Calculated properties

r2SCAN, for the best-conducting or the mean polarisation predicts that BaSrPt in No. 216 (remark: above a zero of ε1 at 0.23 eV that is too damped to count) has an energy of the lowest plasmon for the best-conducting or the mean polarisation of 2.53 eV.

r2SCAN, for the best-conducting or the mean polarisation predicts that Li6Ir7Al16 in Fm-3m (remark: above a zero of ε1 at 2.50 eV that is too damped to count) has an energy of the lowest plasmon for the best-conducting or the mean polarisation of 18.80 eV.

r2SCAN, for the best-conducting or the mean polarisation gives MgPdZn2 in Fm-3m an energy of the lowest plasmon for the best-conducting or the mean polarisation of 12.98 eV.

r2SCAN, for the best-conducting or the mean polarisation gives Y5In3 in No. 193 (wavelength: 633, thickness: 10) an energy of the lowest plasmon for the best-conducting or the mean polarisation of 12.45 eV.

r2SCAN, for the best-conducting or the mean polarisation predicts that LiMg2Hg2 in No. 127 has an energy of the lowest plasmon for the best-conducting or the mean polarisation of 8.78 eV.

PBEsol, for the best-conducting or the mean polarisation predicts that PdZn2Al in F-43m (wavelength: 633, thickness: 10) has an energy of the lowest plasmon for the best-conducting or the mean polarisation of 13.49 eV.

r2SCAN, for the best-conducting or the mean polarisation gives LiCdZn in No. 156 an energy of the lowest plasmon for the best-conducting or the mean polarisation of 9.34 eV.

r2SCAN, for the best-conducting or the mean polarisation predicts that CaPd2As2 in No. 139 has an energy of the lowest plasmon for the best-conducting or the mean polarisation of 13.97 eV.

r2SCAN, for the best-conducting or the mean polarisation gives SrYS2 in No. 227 an energy of the lowest plasmon for the best-conducting or the mean polarisation of 2.13 eV.

r2SCAN, for the best-conducting or the mean polarisation predicts that ScFeCoSi2 in No. 119 (remark: above a zero of ε1 at 1.77 eV that is too damped to count) has an energy of the lowest plasmon for the best-conducting or the mean polarisation of 18.99 eV.

r2SCAN+rVV10, for the best-conducting or the mean polarisation predicts that Y3C2 in No. 164 has an energy of the lowest plasmon for the best-conducting or the mean polarisation of 12.30 eV.

r2SCAN+rVV10, for the best-conducting or the mean polarisation gives BiThTe in No. 129 an energy of the lowest plasmon for the best-conducting or the mean polarisation of 15.70 eV.